Computed values

Calculations on Ba4PuCl10 in I4/m with r2SCAN+rVV10 yield a distance to the next valence band of its spin of 0.00 eV.
Calculations on CaMg2Ga2 in C2/m with r2SCAN yield a mean Bader basin volume (Ca) of 16.3 Å³, a mean Bader basin volume (Mg) of 15.2 Å³ and a mean Bader basin volume (Ga) of 35.2 Å³.
Calculations on ZrTeS in C2/m with r2SCAN+rVV10 yield a permittivity at 633 nm (ε1) of 4.6 and a permittivity at 633 nm (ε2) of 15.
With r2SCAN, we obtain for La3AuSi3 in Imm2 a hydrostatic bulk modulus of 75.7 GPa.
Calculations on panichiite (ammonium hexachlorostannate) with r2SCAN+rVV10 yield an electron density of states mass of 0.51 m_e, an effective density of conduction states at 300 K of 9.3e+18 per cm³, a distance to the next conduction band of 2.76 eV, a hole mass of 2.1 m_e, a hole density of states mass of 8.4 m_e and an effective density of valence states at 300 K of 6.1e+20 per cm³.
With r2SCAN, we obtain for potassium orthonitrate in Pnma a bulk modulus of 42 GPa.
Calculations on ordered Rb0.5Li0.5Br in Cmcm with HSE06 yield a theoretical band gap of 5.57 eV.
With r2SCAN, we obtain for SrGe(PO4)2 in C2/m a mean Bader charge (Sr) of 1.73 e, a mean Bader charge (Ge) of 2.70 e, a mean Bader charge (P) of 3.89 e and a mean Bader charge (O) of -1.53 e.